{"formula": "α-Al₂O₃", "sg": "R3̄c", "case": "point defect Moᵢ, charge +1, spin 1/2, about Ci symmetry, nucleus: O with 4 Al at 1.88 to 2.14 Å and 1 Mo at 2.12 Å, 2.12 Å from the atom with the most spin, mean of 2 alike", "xc": "r2SCAN on HSE06 geometries", "e²qQ/h for ¹⁷O [MHz]": 1.63, "net spin within the atom's Voronoi cell [electrons]": 0.036}
{"formula": "hexagonal La₂O₃", "sg": "P3̄m1", "case": "point defect Ni_{La}, charge 0, spin 3/2, about C3v symmetry, nucleus: O with 1 Ni at 1.86 Å and 3 La at 2.53 to 2.59 Å, 1.86 Å from the atom with the most spin, mean of 3 alike", "xc": "r2SCAN on HSE06 geometries", "e²qQ/h for ¹⁷O [MHz]": -3.60, "net spin within the atom's Voronoi cell [electrons]": 0.263}